Computed values

1. delafossite ScCuO2 (space group No. 166), (11-20) facet, 4.8 Å film: vdW-DF3-opt2 EA 2.49 eV
2. MgVN2 (space group R-3m), (11-20) surface, 7.2 Å film: r²SCAN+D3(BJ)-ATM magnetic moment per atom 0.13 Bohr magnetons per atom
3. orthorhombic Ta4Mo2Zn3Ga (space group No. 38): PET-OMAD-S (machine-learned potential) isotropic shear modulus μ (Hill approximation) 86.18 GPa, polycrystalline Young's modulus (Hill) 225.9 GPa, highest Γ-point phonon frequency of the simulation cell 322.5 cm^-1, ν_H 0.311, aggregate compressional wave velocity V_P 4.963 km s⁻¹, v_t (polycrystal) 2.601 km s⁻¹
4. monoclinic Sc6Se2Te3S (space group No. 5): r2SCAN energy relative to the composition-weighted average of Sc3SeS2 and Sc3SeTe2 in their Immm forms -15.49 meV per atom
5. Ag2Sb2SeS5 (space group Cm): PET-OMat-S (machine-learned potential) ΔE_f -0.10 eV/atom
6. tetragonal potassium hexabromoosmate(IV) (K2OsBr6) (space group No. 87): r2SCAN a 7.160 Å, lattice constant c 10.85 Å
7. tetragonal W2IrCo (space group No. 123), neutral cobalt monovacancy, 32-atom cell, from the pure elements: SOGGA11 (remark: doubtful: it includes the strain energy of another functional's geometry) energy of formation 2.51 eV
8. Hf3Zr3NiSb2 (space group P31m), neutral Zr vacancy, 27-atom cell, from the pure elements: r²SCAN+SOC (remark: doubtful: it includes the strain energy of another functional's geometry) energy of formation 3.12 eV
9. tetragonal Ba2Ca2SbBiS (space group No. 107): PBEsol (remark: doubtful) hole effective mass (harmonic mean over directions) 0.187 mₑ
10. monoclinic NbMo2Se4Te2 (space group No. 8), two-dimensional (2D) nanosheet, 1 layer: r²SCAN+D3(BJ) mean nearest-neighbour distance 2.591 Å, vertical distance between the top and bottom atoms 3.860 Å, a 3.341 Å, cell parameter along the b axis 17.86 Å
11. Mn2GeI6, neutral Mn-on-Ge antisite in a sheet, 36-atom cell, from the pure elements: PBEsol (remark: not the ground state) energy of formation 0.00 eV
12. rhombohedral Zr3Pd4 (space group No. 148): AM05 density of states N(E) averaged over approximately E_F ± 0.4 eV 0.815 states/eV per atom
13. Ca4Ir (space group I41/amd), (001) surface, 6.1 Å film: PBEsol density of states N(E) averaged over approximately E_F ± 0.4 eV 0.684 states/eV per atom
14. tetragonal BaIn2Te4 (space group No. 125), (101) facet, 13.6 Å film: PET-OMat-S (machine-learned potential) surface energy per unit area 0.34 J/m²
15. tetragonal YSc2N3 (space group No. 129), (100) facet, 9.8 Å film: vdW-DF-cx IP 3.25 eV
16. tetragonal Zr2Rh2Au (space group No. 127), (100) facet, 11.0 Å film: HISS (remark: doubtful: the cells may differ in a second way, such as a distortion that only some of them made, so their differences needn't come from the stated change) work function Φ 3.55 eV
17. NaRuPb2O6 (space group P21/c), (001) surface, 12.1 Å film: r2SCAN theoretical VBM–CBM gap 0.00 eV
18. triclinic Pd5Au4Ag2 (space group No. 2), (100) facet, 4.8 Å film: PBEsol (remark: doubtful) density of states N(E) averaged over approximately E_F ± 0.2 eV 0.829 states/eV per atom
19. β-platinum(IV) oxide (space group No. 58), (001) facet, 7.9 Å film: SevenNet-0 (machine-learned potential) surface energy per unit area 1.52 J/m²
20. orthorhombic ordered Hf0.25Zr0.5Ti0.25Si2 (space group No. 38), neutral hafnium-on-zirconium antisite, 36-atom cell: r2SCAN mean outward NN displacement Δr around the defect -0.009 Å, maximum host-atom displacement 0.012 Å
21. rhombohedral Ca2Pd6Si (space group No. 166), (0001) facet, 5.0 Å film: mBEEF (remark: doubtful: it includes the strain energy of another functional's geometry) surface energy per unit area 0.99 J/m²
22. tetragonal barium iron tantalate (Ba2FeTaO6) (space group No. 123), neutral interstitial barium, 30-atom cell, from the pure elements: LDA (remark: not the ground state; doubtful: it includes the strain energy of another functional's geometry) energy of formation 6.45 eV
23. Ba3Pd3Cu, (001)-oriented slab, about 15 Å thick (on the ordered crystal's own axes), with Zn for the outermost Pd: HSE06 density of states N(E) averaged over approximately E_F ± 0.2 eV 0.446 states/eV per atom
24. hexagonal ZrCoZn (space group No. 189): LDA density of states N(E) averaged over approximately E_F ± 0.4 eV 0.837 states/eV per atom
25. trigonal ordered In0.5Ga0.5P0.5Sb0.5 (space group No. 156), (11-20) facet, 8.4 Å film: LDA surface energy per unit area 0.33 J/m²
26. tetragonal MgTiPt6 (space group No. 123), substitutional tungsten on the titanium site, 1 in 4: WC density of states N(E) averaged over approximately E_F ± 0.4 eV 0.543 states/eV per atom
27. tetragonal Au3Ag12In (space group No. 123): PBEsol density of states N(E) averaged over approximately E_F ± 0.4 eV 0.272 states/eV per atom
28. tetragonal VWSn (space group No. 139), (110) facet, 8.9 Å film: PBEsol work function Φ 4.73 eV
29. tetragonal PtCu2Al (space group No. 119), (100) facet, 7.5 Å film: rev-vdW-DF2 work function Φ 4.85 eV
30. BaCoSeSO8 (space group Cm): PBEsol ΔE_f -1.50 eV/atom
31. triclinic SrBiNO5 (space group No. 1), substitutional tin on the bismuth site, 1 in 4: r2SCAN ΔE_sub 0.26 eV
32. rhombohedral PtPdGe4 (space group No. 166), neutral germanium-on-palladium antisite, 24-atom cell: BEEF-vdW density of states N(E) averaged over approximately E_F ± 0.4 eV 0.420 states/eV per atom